Computed values

Q: What does r²SCAN+rVV10 give for CaY₂Te₂Se₂ (P2/m) (600 K)?
A: The frequency below which heat is carried (50%) is 48 cm-1 and the frequency below which heat is carried (90%) is 114 cm-1.

Q: What does DFT (r2SCAN) give for Cs₂NaAsO₄ (P2₁/m)?
A: The strongest infrared line is 772 cm-1, the strongest infrared line's intensity is 534 km/mol, the total infrared intensity is 2779 km/mol and the highest polar longitudinal frequency is 836 cm-1.

Q: What does DFT (r2SCAN) give for Ca₄DyO(BO₃)₃ (Cm)?
A: The strongest infrared line is 1258 cm-1, the strongest infrared line's intensity is 3161 km/mol, the total infrared intensity is 13289 km/mol and the highest polar longitudinal frequency is 1365 cm-1.

Task: estimate the r²SCAN + spin-orbit coupling result for n-type carriers in Sr₈Cu₃In₄N₅ (Immm) (remark: The undoped crystal's own electrons and holes change the coefficient by 10 μV/K or more up to 10²¹ per cm³ at 300 K, up to 10²¹ at 600 K and up to 10²¹ at 900 K, and the second set's often at heavier doping and lower temperature too. Those values, of which some even have their sign reversed, hang on the overlap, and on giving electrons and holes the same relaxation time. r2SCAN can close a real gap).
Answer: highest power factor over relaxation time (300 K) 1.9 ×10¹⁰ W/(m K² s) and highest power factor over relaxation time (600 K) 0.26 ×10¹⁰ W/(m K² s)

Task: estimate the r²SCAN+rVV10 result for Ag₂HgGeTe₂Se₂ (Fmm2) (remark: has imaginary modes; without LO-TO splitting).
Answer: top optical phonon 246 cm-1

Task: estimate the r²SCAN+U result for GaGeMoO₆ (P4₂nm).
Answer: rms displacement along one axis at 298 K (Ga) 0.059 Å, rms displacement along one axis at 298 K (Ge) 0.054 Å, rms displacement along one axis at 298 K (Mo) 0.050 Å and rms displacement along one axis at 298 K (O) 0.065 Å

Task: estimate the r²SCAN + spin-orbit coupling result for p-type conduction in Bi₄MgO₈ (P-1) (remark: The undoped crystal's own electrons and holes change the coefficient by 10 μV/K or more up to 10¹⁹ per cm³ at 900 K, and the second set's often at heavier doping and lower temperature too. Those values hang on the gap, and on giving electrons and holes the same relaxation time. r2SCAN usually makes a gap too narrow. HSE06 gives these bands a gap of 1.68 eV).
Answer: highest power factor over relaxation time (300 K) 14 ×10¹⁰ W/(m K² s), highest power factor over relaxation time (600 K) 25 ×10¹⁰ W/(m K² s) and highest power factor over relaxation time (900 K) 32 ×10¹⁰ W/(m K² s)

Q: What does r²SCAN + spin-orbit coupling give for electrons in AuInTe2 (I-42m)?
A: The Seebeck coefficient at 600 K (doping 1e+18 per cm³) is -465 μV/K, the Seebeck coefficient at 600 K (doping 1e+19 per cm³) is -277 μV/K, the Seebeck coefficient at 600 K (doping 1e+20 per cm³) is -146 μV/K and the Seebeck coefficient at 600 K (doping 1e+21 per cm³) is -55 μV/K.

Task: estimate the DFT (r2SCAN) result for LaPdIrO6 (P-31c).
Answer: mean on site force constant (La) 114 N/m, mean on site force constant (Pd) 555 N/m, mean on site force constant (Ir) 634 N/m and mean on site force constant (O) 194 N/m

Q: What does HSE06 + spin-orbit coupling give for n-type carriers in Cs₂SrV₄O₁₂ (P4/mmm)?
A: The Seebeck coefficient at 300 K (doping 1e+18 per cm³) is -596 μV/K, the Seebeck coefficient at 300 K (doping 1e+19 per cm³) is -399 μV/K, the Seebeck coefficient at 300 K (doping 1e+20 per cm³) is -215 μV/K and the Seebeck coefficient at 300 K (doping 1e+21 per cm³) is -86 μV/K.

Q: What does DFT (r2SCAN) give for Cu₃In₂(PO₄)₄ (P2₁/c) (remark: without LO-TO splitting)?
A: The top optical phonon is 1166 cm-1.

Q: What does r²SCAN+rVV10 give for BaSrMgSb₂ (Cmc2₁) (600 K)?
A: The cubic forces at classical thermal displacements percent of harmonic is 26, the four phonon percent of heat carrying phonons scattering is 15 and the tunnelling percent of conductivity is 12.

Task: estimate the r²SCAN + spin-orbit coupling result for p-type conduction in potassium metaborate (KBO₂) (R-3c).
Answer: Seebeck coefficient at 600 K (doping 1e+18 per cm³) 747 μV/K, Seebeck coefficient at 600 K (doping 1e+19 per cm³) 548 μV/K, Seebeck coefficient at 600 K (doping 1e+20 per cm³) 351 μV/K and Seebeck coefficient at 600 K (doping 1e+21 per cm³) 160 μV/K

Q: What does DFT (r2SCAN) give for Y₂P₄O₁₃ (C222₁)?
A: The largest shear thickness coupling k2 is 0.0 %, the largest clamped film e31f is 0.01 C/m² and the largest harvesting figure is 0 GPa.

Task: estimate the hybrid DFT (HSE06) result for NdZnSbO (P4/nmm).
Answer: electronic permittivity 9.85, refractive index 3.14, birefringence 0.492, reflectance below the gap 0.267 and electronic polarisability 14.8 Å³ per formula unit

Task: estimate the r²SCAN+U result for BaGd₂NiO₅ (Immm).
Answer: nearest neighbours (Ni–O) 1.90 Å, nearest neighbours (Gd–O) 2.29 Å and nearest neighbours (Ba–O) 2.91 Å

Q: What does HSE06 + spin-orbit coupling give for holes in RbSrCl3 (Pnma) (remark: The holes are so heavy that they may hop rather than move in bands, which the calculation assumes)?
A: The Seebeck coefficient at 300 K (doping 1e+18 per cm³) is 704 μV/K, the Seebeck coefficient at 300 K (doping 1e+19 per cm³) is 506 μV/K, the Seebeck coefficient at 300 K (doping 1e+20 per cm³) is 312 μV/K and the Seebeck coefficient at 300 K (doping 1e+21 per cm³) is 144 μV/K.

Task: estimate the DFT (r2SCAN) result for MgNi₂Sn (Fm-3m).
Answer: plasma energy 6.5 eV, root mean square Fermi speed 0.70 ×10⁶ m/s, coupling weighted logarithmic mean phonon energy 13 meV, coupling weighted root mean square phonon energy 16 meV, lambda times mean square phonon energy 80 meV² and phonon energy below which half of lambda lies 13 meV

Q: What does HSE06 + spin-orbit coupling give for holes in Sr4SbNTe (Cmcm)?
A: The highest power factor over relaxation time (with a coefficient of at least 100 microvolt per K, 600 K) is 16 ×10¹⁰ W/(m K² s).

Q: What does r²SCAN + spin-orbit coupling give for electrons in Ca2GaGeN (P21/m) (remark: The undoped crystal's own electrons and holes change the coefficient by 10 μV/K or more up to 10¹⁹ per cm³ at 300 K, up to 10²⁰ at 600 K and up to 10²⁰ at 900 K, and the second set's often at heavier doping and lower temperature too. Those values, of which some even have their sign reversed, hang on the gap, and on giving electrons and holes the same relaxation time. r2SCAN usually makes a gap too narrow. HSE06 gives these bands a gap of 0.42 eV)?
A: The Seebeck coefficient at 300 K (doping 1e+18 per cm³) is 73 μV/K, the Seebeck coefficient at 300 K (doping 1e+19 per cm³) is -237 μV/K, the Seebeck coefficient at 300 K (doping 1e+20 per cm³) is -178 μV/K and the Seebeck coefficient at 300 K (doping 1e+21 per cm³) is -44 μV/K.

Q: What does r²SCAN+U and HSE06 give for NiCo₄VS₈ (R3m)?
A: The static permittivity is 14.4.

Task: estimate the DFT (r2SCAN) result for zircon-type ZrSiO₄ (300 K).
Answer: lattice thermal conductivity (a) 20 W/(m K), lattice thermal conductivity (b) 20 W/(m K) and lattice thermal conductivity (c) 24 W/(m K)
In experiments on it, the thermal conductivity is 0.0401 W/(cm K) (zircon, single crystal, in the basal plane, 318.7 K, natural crystal with some impurity) and the thermal conductivity is 4.8 W/(m K) (zircon, along c, 298 K).

Task: estimate the DFT-PBEsol result for Ni3Pt (I4/mmm).
Answer: phonon-limited resistivity at 300 K 3.7 μΩ cm

Task: estimate the DFT (r2SCAN) result for SrAs₂O₆ (P-31m) (300 K).
Answer: cubic forces at classical thermal displacements percent of harmonic 11, four phonon percent of heat carrying phonons scattering 5 and tunnelling percent of conductivity 2